DFT results

substrate-free film comprising 8 (111) cation planes of the cubic HfO2 crystal (P-43m), clean surface, symmetry-constrained / PBEsol on r2SCAN+rVV10 geometries (remark: not checked against measurements) / parent-crystal ΔE vs. bulk monoclinic (P21/c) 155.8 meV per cation
vacuum-separated ZrO2 (001) slab containing 6 cation planes and constructed from the tetragonal structure (space group P42/nmc), indexed in a 3.6 × 3.6 × 5.2 Å basis, double-sided H2O adsorption, 3 per side per 26 Å² cell / r2SCAN+rVV10 (remark: not checked against measurements) / parent-crystal ΔE vs. bulk monoclinic (P21/c) 60.9 meV per cation